Cu2ZrS3 (C2/m) | HISS | calculated bandgap 1.89 eV
Ir$_3$Rh (P4/mmm), Vac$_{\mathrm{Ir}}^{0}$ center (next to 8 Ir and 4 Rh), 32-atom simulation cell, Ir-rich chemical potentials | optB86b-vdW (remark: doubtful: it includes the strain energy of another functional's geometry) | ΔE$_f$ 1.71 eV
ScNbRuRh (F$\bar{4}$3m) | r²SCAN | lattice parameter a 6.359 Å
(100)-oriented LaZn$_3$Si surface (I4mm), 6.2 Å thick | vdW-DF2 (remark: doubtful: it includes the strain energy of another functional's geometry) | γ$_{surf}$ 1.08 J m-2